DFT results

Ti6CoNi2 (Amm2) by DFT-r2SCAN → volume-specific absorption cross-section σ_abs/V of a small sphere in H₂O (400–700 nm) 9.8 μm²/μm³, volume-specific absorption cross-section σ_abs/V of a small sphere in H₂O (700–1350 nm) 4.3 μm²/μm³
CaLaNiAu (Amm2) by DFT-r2SCAN → volume-specific absorption cross-section σ_abs/V of a small sphere in H₂O (400–700 nm) 21 μm²/μm³, volume-specific absorption cross-section σ_abs/V of a small sphere in H₂O (700–1350 nm) 6.4 μm²/μm³
LaMg2Bi2 (Cmcm) by r2SCAN+rVV10 → volume-specific absorption cross-section σ_abs/V of a small sphere in H₂O (400–700 nm) 13 μm²/μm³, volume-specific absorption cross-section σ_abs/V of a small sphere in H₂O (700–1350 nm) 5.6 μm²/μm³
orthorhombic SrGa₂Sn₄ (Cmmm, no. 65) by DFT-r2SCAN → volume-specific absorption cross-section σ_abs/V of a small sphere in H₂O (400–700 nm) 10 μm²/μm³, volume-specific absorption cross-section σ_abs/V of a small sphere in H₂O (700–1350 nm) 2.8 μm²/μm³